Q: What does LDA give for Mg2Ni3Ga (No. 166) (+1.5% uniaxial strain along [1-100])?
A: The computed band gap is 0.00 eV.

Q: What does PBEsol give for La2FeScO6 (P4/mmm) (on the lattice of La2FeAlO6)?
A: The density of states within about 0.2 eV of the Fermi energy is 0.276 states/eV per atom, the spin polarisation of the electronic states near the Fermi level is -75.82 % and the highest spin moment of any atom is 1.777 μB.

Q: What does PBEsol give for HgZn3S3Te (No. 8) (+0.75% uniaxial strain along [001])?
A: The average volume per atom is 22.7 Å³ per atom.

Q: What does PBE+SOC give for Rh (Fm-3m) (at 15 GPa)?
A: The density of states within about 0.2 eV of the Fermi energy is 1.281 states/eV per atom and the mean Fermi speed is 6.060 10⁵ m/s.

Q: What does PET-OMAD-S (machine-learned potential) give for In4PAs3 (Pm)?
A: The average volume per atom is 27.5 Å³ per atom.

Task: estimate the r²SCAN+D3(BJ) result for PtSeTe (No. 156) (-1% uniaxial strain along [1-100]).
Answer: mean strain normal to the load axis 0.427 %

Q: What does PBEsol give for an isolated sheet of GeS?
A: The lowest Γ-point phonon frequency excluding acoustic modes (imaginary reported as negative) is 81.14 1/cm.

Task: estimate the LDA result for Hg2TeS (Cm).
Answer: average volume per atom 29.0 Å³ per atom

Q: What does rev-vdW-DF2 give for Fe3Co5Pt8 (No. 38)?
A: The computed band gap is 0.00 eV.

Q: What does LDA give for LiAuSb (No. 129)?
A: The mass per unit volume is 8.569 g/cc and the mean nearest-neighbor separation is 2.737 angstrom.

Task: estimate the LDA result for ordered W0.5Mo0.5O3 (No. 6) (+2% biaxial strain in the (001) plane) (remark: doubtful).
Answer: electron effective mass 0.95 m_0

Task: estimate the MACE-MPA-0 (machine-learned potential) result for Ba4Zr3SnO12 (No. 123) (+2% biaxial strain in the (001) plane).
Answer: lowest Γ-point phonon frequency excluding acoustic modes (imaginary reported as negative) 47.53 1/cm